Calculated properties

Calculations on an O atom (bonded to 2 In and 2 Zn; 2.57 Å from the defect) at interstitial H (charge -1; as a hydroxyl; nearest metals Ga at 2.4 Å, Zn at 2.5 Å, Ga at 2.6 Å, Zn at 2.6 Å and Zn at 3.0 Å) in reduced-density amorphous InGaZnO4 (ρ = 5.24 g cm⁻³) with LAK on r²SCAN geometries (remark: such values missed their lab check; a learned potential made the glass; metals trap two of the electrons, and in HSE06 such forms are almost never as stable as charge +1; includes a lasting rearrangement of the glass) yield a C_Q (e²qQ/h) of ¹⁷O of -2.69 MHz.